Calculated properties

| Formula | Symmetry | Case | Method | Result |
|---|---|---|---|---|
| HfPbSe3 | Pnma | temperature: 300 | Boltzmann equation in PET-MAD, on a structure that the potential relaxed and DFT didn't | average lattice thermal conductivity without isotope scattering at 300 K from the Boltzmann transport equation with a machine-learned interatomic potential 0.88 W/(m K); MLIP-BTE average phonon linewidth normalized by frequency at 300 K 3.82 %; proportion of lattice thermal conductivity due to interband phonon tunnelling at 300 K (Boltzmann transport, machine-learned interatomic potential) 12.05 %; Γ_4ph/Γ_total of heat-carrying modes (300 K, BTE, ML potential) 14.4 %; MLIP-BTE mean free path Λ50 at 50% thermal conductivity accumulation at 300 K 9.8 nm |
| Re2WZrN6 | Cmcm | temperature: 300 | Boltzmann equation in PET-MAD, on a structure that the potential relaxed and DFT didn't | average lattice thermal conductivity without isotope scattering at 300 K from the Boltzmann transport equation with a machine-learned interatomic potential 23.27 W/(m K); proportion of lattice thermal conductivity due to interband phonon tunnelling at 300 K (Boltzmann transport, machine-learned interatomic potential) 0.75 %; Γ_4ph/Γ_total of heat-carrying modes (300 K, BTE, ML potential) 5.7 %; MLIP-BTE mean free path Λ50 at 50% thermal conductivity accumulation at 300 K 54.8 nm |